We ran r2SCAN meta-GGA on Si₇O₂N₇H₃ (P1) and found that its volume is 12.8 Å^3/atom. We ran r2SCAN+rVV10 on BiAgSBr₂ (Cmcm) and found that its volume is 25.8 Å^3/atom.